Calculated properties

Crystal; Case; Method; Remark; Result
aqueous cleavage of the Si-Sb bond of SiH2(OH)-SbH2 (a cluster model of antimony-doped silicon) by F⁻ with NH4⁺; 3 extra explicit H2O, [preassociated etchant] = 1 M, associative mechanism; r2SCAN-D4/SMD//B3LYP-D4; this method missed its lab check; "Gibbs free energy of the reactant complex relative to the separated reactants at 25 °C 16.5 kJ/mol; ΔG for forming the first intermediate, an adduct, from the separate reactants at 25 °C 19.6 kJ/mol; relative Gibbs energy ΔG of INT2 (bond cleaved, incoming group bound to the central atom, 25 °C, separated reactants as zero) 6.4 kJ/mol; ΔG‡ for H transfer via TS3 measured from the separated reactants at 25 °C 11.6 kJ/mol; ΔG of the product complex vs. separated reactants (25 °C) -47.1 kJ/mol"
gaseous ZnMe; name: methylzinc; binary-encounter-Bethe (BEB) theory on Hartree-Fock orbitals with an ωB97M-V threshold; this method missed its lab check; maximum total ionisation cross section by electron impact 6.50 Å²